First-principles data

Calculations on Tl2SnCl2F4 (space group C2/m) with r2SCAN+rVV10 shifted to the HSE06 gap yield an onset of direct absorption at 1 per μm of 4.80 eV, a calculated onset above band gap of 0.44 eV, an onset of direct absorption at 10 per μm of 5.17 eV, a direct absorption at 589 nm of 0.00 per μm and an efficiency of an ideal solar cell 0.5 μm thick by direct absorption of 0.0 %. With r2SCAN+U+rVV10, we obtain for MoTlNaCl6 (space group P-31c) a calculated least direct gap of 1.03 eV and a calculated band gap with spin-orbit coupling of 0.97 eV. Calculations on BiAgS2 (space group R-3m) with r2SCAN+rVV10 shifted to the HSE06 gap yield a refractive index at 589 nm (across c) of 3.22 and a refractive index at 589 nm (along c) of 3.17. Calculations on TaPdBa2O6 (space group Fm-3m) with r²SCAN yield a nearest neighbours (Ta–O) of 1.98 Å, a nearest neighbours (Pd–O) of 2.11 Å and a nearest neighbours (Ba–O) of 2.90 Å.